According to r2SCAN meta-GGA, monoclinic In₂O₉Y₄ [Cm] has a heat of formation of -3.12 eV/atom.
According to HSE06 hybrid DFT, orthorhombic ordered Cd₀.₂₅Zn₀.₇₅Te₀.₅Se₀.₅ [Pmm2] has a heat of formation of -0.70 eV/atom.
At the optPBE-vdW level, tetragonal Hf₂N₃Zr₂ [I4/mmm] (remark: doubtful: it includes the strain energy of another functional's geometry) shows a heat of formation of -1.63 eV/atom.
According to RPA@r²SCAN, rhombohedral BrCl₂Rb [R3̄m] (remark: doubtful: it includes the strain energy of another functional's geometry) has a heat of formation of -1.24 eV/atom. As measured, BrCl2Rb (phase not stated) has a formation enthalpy of -116.2 kcal/mol (298 K).
According to r2SCAN meta-GGA, tetragonal ordered CdSe₀.₅Te₀.₅ [I4̄2d] has a heat of formation of -0.66 eV/atom.
At the r²SCAN+D3(BJ) level, rhombohedral GeO₄Sc₂ [R3̄m] shows a heat of formation of -2.24 eV/atom.
According to HSE06 hybrid DFT, orthorhombic Cu₂La₂Sn [Cmmm] has a heat of formation of -0.49 eV/atom.
At the revTPSS level, tetragonal CuRuZr₄ [P4/mmm] shows a heat of formation of -0.25 eV/atom.
At the DFT-LDA level, Ag2ZnSnTe4 [I-4] shows a heat of formation of -0.15 eV/atom.
According to WC, In2GaN3 [Pm] (remark: doubtful: it includes the strain energy of another functional's geometry) has a heat of formation of -0.16 eV/atom.
According to DFT-LDA, orthorhombic Co₂W [Cmcm] (remark: doubtful: it includes the strain energy of another functional's geometry) has a heat of formation of -0.07 eV/atom.
According to r2SCAN meta-GGA, BeZnGe2N4 [I-4] has a heat of formation of -0.51 eV/atom.
At the MACE-MPA-0+D3(BJ) (machine-learned potential) level, monoclinic O₁₆Se₃Te₅ [Pm] (remark: doubtful: it relaxed to a cell whose proportions differ from the given one's by over 8%) shows a heat of formation of -1.11 eV/atom.
At the r2SCAN meta-GGA level, orthorhombic ordered Hf₁.₅Ti₀.₅Ge [Fmm2] shows a heat of formation of -0.67 eV/atom.
At the HSE06 hybrid DFT level, tetragonal AlPd₈ [I4/mmm] shows a heat of formation of -0.39 eV/atom.
At the GGA-PBEsol level, rhombohedral AsCu₃Mg₂ [R3̄m] shows a heat of formation of -0.18 eV/atom.
According to HSE06 hybrid DFT, Zr5Zn [P-62m] has a heat of formation of 0.00 eV/atom.
At the GGA-PBEsol level, cubic Ba₃InO [Pm3̄m] shows a heat of formation of -1.30 eV/atom.
According to GGA-PBEsol, orthorhombic Ir₂TaTi₃ [Cmmm] has a heat of formation of -0.65 eV/atom.
According to SevenNet-l3i5 (machine-learned potential), trigonal N₃NbVZr [P3̄m1] has a heat of formation of -1.22 eV/atom.
According to HSE06 hybrid DFT, hexagonal CdHfZn₄ [P6/mmm] (remark: doubtful: it includes the strain energy of another functional's geometry) has a heat of formation of -0.14 eV/atom.
At the r2SCAN meta-GGA level, Ra2LaBiO6 [R-3] shows a heat of formation of -2.55 eV/atom.
At the optB88-vdW level, ScTa2Ga4 [I4/mmm] (remark: doubtful: it includes the strain energy of another functional's geometry) shows a heat of formation of -0.33 eV/atom.
According to MACE-MPA-0 (machine-learned potential), tetragonal AgSi₃Sr [I4mm] has a heat of formation of -0.20 eV/atom.
At the rMS-RPBEl level, cubic Hf₂MnRu [Fm3̄m] shows a heat of formation of -0.47 eV/atom.
At the HSE06 hybrid DFT level, trigonal ordered In₀.₅Ga₀.₅P₀.₇₅As₀.₂₅ [P3m1] shows a heat of formation of -0.38 eV/atom.
At the r2SCAN meta-GGA level, orthorhombic GaNb [Cmmm] shows a heat of formation of -0.30 eV/atom.
According to HSE06 hybrid DFT, orthorhombic CNZr₄ [Cmmm] has a heat of formation of -1.03 eV/atom.
At the r²SCAN-L level, monoclinic K₄PdPtS₄ [Cm] shows a heat of formation of -1.05 eV/atom.
According to HSE06 hybrid DFT, Zn2Al2O5 [Ima2] (remark: doubtful: it includes the strain energy of another functional's geometry) has a heat of formation of -2.31 eV/atom.
According to HSE06 hybrid DFT, orthorhombic Ca₂O₄Pt [Cmmm] (remark: doubtful: it includes the strain energy of another functional's geometry) has a heat of formation of -2.08 eV/atom.
At the GGA-PBEsol level, tetragonal KMgP [P4/nmm] shows a heat of formation of -0.66 eV/atom.